Formula & Symmetry & Case & Method & Remark & Result & expt. \\
\hline
ordered NbWS$_{0.5}$Se$_{3.5}$ & P3m1, #156 & pressure: 2 GPa & r2SCAN+D3(BJ) & - & V/N 20.1 A^3/atom & - \\
2H-NbS$_{2}$ & P6$_{3}$/mmc, #194 & pressure: 4 GPa & rev-vdW-DF2 & - & V/N 18.2 A^3/atom & - \\
B2 PdAl & Pm$\bar{3}$m, #221 & (110) plane strained biaxially by +1% & PBE & - & density ρ 7.526 g/cm^3; mean nearest-neighbor separation 2.657 Å; shortest center-to-vertex distance in the Al coordination polyhedron 2.657 Å; maximum first-shell Al–neighbour separation r$_{max}$ 2.691 Å; perpendicular strain ε$_{⊥}$ along the (110) normal -0.905 % & unstrained PdAl (cubic, Pm-3m): density = 7.812 g/cm³ (phase stable above 1128 K, X-ray) \\
Ba$_{3}$Ti$_{3}$O$_{8}$ & C2/m, #12 & -1% uniaxial deformation along [100] & PBE & - & DOS within ~0.4 eV of E$_{F}$ 0.307 states/eV per atom; DOS spin polarization near E$_{F}$ 43.65 %; largest on-site spin moment 0.472 Bohr magnetons; E$_{strain}$ 0.915 meV atom⁻¹; longitudinal stress in uniaxial tension (+) or compression (−) -1.875 GPa & - \\
HfZrNO & R3m, #160 & - & PBEsol & - & formation energy -2.25 eV atom⁻¹ & - \\
HgAsNI$_{2}$ & Amm2, #38 & constrained to the HgPNI$_{2}$ lattice & LDA & - & theoretical E$_{g}$^dir 1.157 eV & - \\
Cu2AlSn & P-6m2 & - & PBEsol & doubtful & DOS within ~0.2 eV of E$_{F}$ 0.302 states/eV per atom & - \\
HfNbO6Pb2 & P4/mmm, no. 123 & uniaxial strain ∥ [001]: +0.5% & PBEsol & - & DOS at the Fermi level 0.406 states/eV per atom; E$_{strain}$ 0.230 meV atom⁻¹; longitudinal stress in uniaxial tension (+) or compression (−) 1.366 GPa & - \\